r2SCAN gives ErYAl2O6 (space group Pmc21) (remark: without LO-TO splitting) a maximum zone-center phonon frequency (no LO-TO splitting) of 738 1/cm.
r2SCAN+rVV10 predicts that dinickel boride (101) on a copper(100) substrate, coincidence cell 3 has a work of interfacial separation of 3.87 J m⁻², a shortest nearest-neighbour distance across the interface of 2.05 Å and a work function of Ni2B minus that of Cu of 0.294 eV.
r2SCAN+rVV10 predicts that scandium monosulfide (100) on a copper(111) substrate, coincidence cell 4 has a work of interfacial separation of 1.60 J m⁻², a shortest nearest-neighbour distance across the interface of 2.56 Å and a work function of ScS minus that of Cu of -2.16 eV.
r2SCAN+rVV10 with HSE06 band edges predicts that Cmcm FeAl6(001) on P63/mmc WSe2(0001) (remark: this method failed a lab check: a barrier's change between two metals on one substrate) has an electron Schottky barrier of 0.532 eV and a hole Schottky barrier of 0.884 eV.
r2SCAN+rVV10 with HSE06 band edges predicts that Ba3P4(110)/monoclinic gallium oxide (100) has a valence band step from Ga2O3 to Ba3P4 of 3.79 eV and a conduction band step from Ga2O3 to Ba3P4 of 0.698 eV.
r2SCAN+rVV10 predicts that sodium chloride (110) on a Li2AgSb(110) substrate, coincidence cell 2 has a work of interfacial separation of 0.383 J m⁻², a shortest nearest-neighbour distance across the interface of 2.26 Å and an interface dipole of -0.955 eV.
r2SCAN+rVV10 with HSE06 band edges gives gallium arsenide (110)/rubidium sulfide (110) a valence band step from Rb2S to GaAs of 2.02 eV and a conduction band step from Rb2S to GaAs of 0.365 eV.
r2SCAN+rVV10 with HSE06 band edges gives barium molybdate (101)/tantalum(V) nitride (001) a valence band step from Ta3N5 to BaMoO4 of -2.80 eV and a conduction band step from Ta3N5 to BaMoO4 of 0.491 eV.
r2SCAN gives Pr3Rh2Tl3 (space group P-62m, #189) (remark: the crystal is unstable) an exothermicity of the reaction with Mg(s) of 0.40 eV per Mg atom.
r2SCAN+rVV10 gives iron(111) on an Ag2BaSnS4(010) substrate a shortest nearest-neighbour distance across the interface of 2.28 Å and an interface dipole of -0.909 eV.
r2SCAN+rVV10 gives 1L germanium selenide/niobium diselenide an ideal work of separation (unrelaxed) of 0.388 J m⁻², a sheet-to-surface distance of 3.18 Å, a contact work function of 5.76 eV and a vacuum level shift on adding the 2D layer of -0.624 eV.
r2SCAN+rVV10 gives zinc phosphide (101) on a praseodymium niobate (22-1) substrate a work of interfacial separation of 0.964 J m⁻², a shortest nearest-neighbour distance across the interface of 1.94 Å and an interface dipole of 0.377 eV.
r2SCAN+rVV10 gives Cmcm TiSi2(001) on P63/mmc TiSe(10-10) a work of interfacial separation of 1.81 J m⁻², a shortest nearest-neighbour distance across the interface of 2.39 Å and a work function of TiSi2 minus that of TiSe of 0.571 eV.
r2SCAN+rVV10 gives hafnium ditelluride (0001) on an aluminum arsenide (110) substrate a shortest nearest-neighbour distance across the interface of 3.54 Å and an interface dipole of 0.0245 eV.
r2SCAN+rVV10 gives bismuth oxychloride (001) on a copper indium sulfide (110) substrate a work of interfacial separation of 0.288 J m⁻², a shortest nearest-neighbour distance across the interface of 2.95 Å and an interface dipole of -0.350 eV.
r2SCAN+rVV10 with HSE06 band edges gives a hexagonal carbon(0001) contact on cesium auride (110) (remark: this method failed a lab check: a barrier's change between two metals on one substrate) an electron Schottky barrier of 1.40 eV and a hole Schottky barrier of -0.328 eV.
the free ion's multiplets gives LiNpSb2 (space group P4/nmm, #129) a 300 K effective moment of the f-block ion in the free-ion limit of 2.9 μ_B.
r2SCAN+rVV10 predicts that Pnma Ca3AsN(100) on F-43m GaAs(110) has a work of interfacial separation of 1.30 J m⁻², a shortest nearest-neighbour distance across the interface of 1.87 Å and an interface dipole of -3.25 eV.
HSE06 + SOC gives GaSb/In0.0625Al0.4375Ga0.5As0.5Sb0.5 on In0.0625Al0.4375Ga0.5As0.5Sb0.5(001) a valence band step from In0.0625Al0.4375Ga0.5As0.5Sb0.5 to GaSb of 0.649 eV and a theoretical E_g(GaSb) of 0.682 eV.
r2SCAN+rVV10 with HSE06 band edges predicts that P63/mmc MoSe2(0001) on P63mc ZnO(0001)B, fit 2 has a valence band step from ZnO to MoSe2 of 0.714 eV and a conduction band step from ZnO to MoSe2 of -0.406 eV.
r2SCAN+rVV10 with HSE06 band edges predicts that a FeAl6(100) contact on ScNiBi(110) (remark: this method failed a lab check: a barrier's change between two metals on one substrate) has an electron Schottky barrier of 0.285 eV and a hole Schottky barrier of -0.0811 eV.
r2SCAN+rVV10 with HSE06 band edges predicts that a platinum(111) contact on Ba3W2O9(01-12) (remark: this method failed a lab check: a barrier's change between two metals on one substrate) has an electron Schottky barrier of 2.20 eV and a hole Schottky barrier of 2.73 eV.
r2SCAN predicts that a-HfSiO4 covered by IrTa (remark: a learned potential made the glass; this method failed a lab check: effective work function on HfO₂) has an eWF of 4.13 eV.
r2SCAN+rVV10 gives the FeBr3 bilayer (remark: this method failed a lab check: normal stiffness) an interfacial normal stiffness of 44.0 GPa/nm.